DFT results

At the r²SCAN level, monoclinic CsSeO2Cl (P21/m) shows an electron density-of-states effective mass of 2.8 mₑ, an effective density of states for electrons at room temperature of 1.2e+20 per cm³, an energy separation to the next conduction band of 0.01 eV, an effective mass of holes of 1.3 mₑ, a hole DOS effective mass of 5.6 mₑ and a valence band effective density of states Nv at room temperature of 3.3e+20 per cm³.
At the r2SCAN+U+rVV10 level, triclinic CoSb2O3I2 (P-1) shows a theoretical smallest valence-to-conduction band separation at the same k-point of 2.72 eV and a theoretical electronic band gap Eg with SOC included of 2.34 eV.
At the HSE06 level, rhombohedral CuSrF6 (R-3m) shows a maximum absolute local magnetic moment on Cu (atomic-sphere integration) of 0.59 μ_B and a maximum absolute local magnetic moment on F (atomic-sphere integration) of 0.14 μ_B.
According to r2SCAN shifted to the HSE06 gap, rhombohedral TiLa2P2N6 (R-3m) has a theoretical energy difference ΔE (absorption onset minus band gap) of 0.62 eV, a lowest photon energy with direct absorption coefficient α_dir ≥ 10 μm⁻¹ of 3.27 eV, a linear absorption coefficient (direct transitions, 589 nm) of 0.00 per μm and a η_max of an ideal 0.5 μm thick solar cell (direct transitions only) of 9.2 %.